Calculated properties

AuAl2 in Fm-3m, substrate-free layer, 1.04 nm thick, parallel to the (111) plane, 9 atomic layers thick, terminated on each side by Al 0.87 Å above the next Au plane before relaxation, current in the [1-21] direction at 300 K; PBEsol + non-self-consistent spin-orbit coupling on rescaled r2SCAN geometries (remark: not checked against measurements); ballistic conductance per unit width G/W: 8.70 G₀/nm; ballistic conductance per unit area: 0.649 ×10¹⁵ S/m²; Sharvin conductance per unit area relative to the bulk value: 0.939; conductivity relative to bulk at the same constant relaxation time: 0.584
amorphous Ga2O3, O atom (neighbours Ga at 1.78 Å (which has 4 O), Ga at 1.86 Å (4 O), Ga at 2.10 Å (5 O); 2.37 Å from the defect) at an O vacancy holding one H (charge +1; as H on metal; the missing O was bonded to 3 Ga; nearest metals Ga at 1.9 Å, Ga at 2.2 Å, Ga at 2.2 Å, Ga at 3.2 Å and Ga at 3.4 Å); HSE06 on r2SCAN geometries (remark: such values missed their lab check; a learned potential made the glass); C_Q(¹⁷O): 5.75 MHz; ηQ: 0.64
reaction Ir(EtCp)(cod)* → Ir(cyclo[CCH2CH2CHCHCH2CH2CH])(EtCp)* + H* on Ir(211) precovered with 7.7 CO per nm², 1.82 nm² cell, cod: 1,5-cyclooctadiene; harmonic transition-state theory on optB88-vdW//rev-vdW-DF2 (remark: the same calculation in rev-vdW-DF2 missed its lab check on clean surfaces' barriers; the barrier may be too high, as the path starts above the reactants' lowest state; any barrier to entering the layer is left out; may be too fast, as any rise to the separated fragments isn't counted); log10 of the reactive sticking coefficient at 300 °C, neglecting site blocking by the layer: -3.5
HfSiO4 in I41/amd, B on Si's site, net spin 1 μB at charge 0 and 0 μB at charge -1; DFT-r2SCAN (remark: such energies were too low in their lab check); classical (Franck-Condon) emission energy for radiative electron capture at charge 0: 4.72 eV; Franck-Condon photoionization energy for hole release from charge 0: 1.28 eV
2H-WSe2, Se vacancy paired with a substitutional N impurity at the Se site, 2H polytype, at the measured lattice, charge -1, C1 symmetry, local vibrational mode: the highest of 4; DFT-r2SCAN (remark: the ground state's spin is unsure); harmonic wavenumber shift Δν for ¹⁵N-for-¹⁴N substitution at the defect's nitrogen atom: -19.8 1/cm
clean (110)-oriented InP surface, O atom (in CH3O; bonded to C, and to In of the surface) of the adsorbed product of the step MeOH → OMe* + H* (MeOH dissociates at a bond to H), adsorption density 0.68 nm⁻²; HSE06 ΔSCF on r2SCAN+rVV10 geometries (remark: its lab check passed, but had no case like this; the product may have lower forms); BE(O 1s) relative to E_vac of the surface prior to adsorption (single-line experimental calibration): 534.45 eV
a 2-atom Co cluster on β-Si3N4(0001) with 6.0 Si-H and 6.0 NH per nm², lowest form found, including any reaction with the surface; r2SCAN+rVV10 (remark: this method missed its lab check; it reacts with the surface, and a lower structure may well be missing; the reference is hcp Co, though this method puts fcc lower); energy per atom above the bulk-metal reference: 2.50 eV
wurtzite AlN in P6_3mc, substitutional Pt impurity at the Al site, charge -1, spin 1, about Cs symmetry, nucleus: Pt with 4 N at 2.11 to 2.17 Å, part of the defect and with the most spin; r2SCAN on HSE06 geometries; ∫(ρ↑ − ρ↓) dV over the atom's Voronoi cell: 1.095 electrons
LiNbO3-type LiTaO3, substitutional Ag impurity at the Ta site; DFT-r2SCAN; nearest-neighbour distance dNN of Ag (neighbour: O), charge +4: 1.96 angstrom; off-center displacement of Ag (charge state +4): 0.10 angstrom; nearest-neighbour distance dNN of Ag (neighbour: O), charge 0: 2.00 angstrom; off-center displacement of Ag (charge state 0): 0.10 angstrom; nearest-neighbour distance dNN of Ag (neighbour: O), charge -1: 2.01 angstrom; off-center displacement of Ag (charge state -1): 0.07 angstrom
hydroxylated m-HfO2(-111) (2.3 terminal OH and 2.3 μ-OH per nm²), band of the Hf-O stretch of OH bonded to two Hf (mixed with the bend of OH bonded to two Hf; one mode per cell) at the reacting site after the step (O)2HfCl2* + H2O → (O)2HfCl(OH)* + HCl (earlier: HfCl4 binds at O-H and loses Cl as HCl, then the grafted group loses Cl as HCl to another O-H), lateral cell size 1.3 nm²; r2SCAN+rVV10 (remark: such values missed their lab check in r2SCAN+rVV10; the product may have lower forms); harmonic vibrational wavenumber ν̃: 560 1/cm
diamond cubic Si in Fd-3m, interstitial Mn atom paired with a substitutional Ga dopant, μ_tot(q = +1) = 5 μB, μ_tot(q = 0) = 4 μB; DFT-HSE06 (remark: such values missed their lab check); FWHM at 0 K of the luminescence from hole capture by a centre of charge 0: 0.11 eV
Q³ α-cristobalite SiO2(101) surface (4.9 SiOH nm⁻²), band of the O-H stretch of OH bonded to Si (the lower in wavenumber of 2 such; 2 modes per cell) at the reacting site after the step O-HfCl3* + Me2NNH2 → O-HfCl2(NHNMe2)* + HCl (earlier: HfCl4 binds at O-H and loses Cl as HCl), lateral cell size 1.6 nm²; rev-vdW-DF2 (remark: such values missed their lab check in r2SCAN+rVV10; the product may have lower forms); intensity-weighted mean harmonic frequency: 3665 1/cm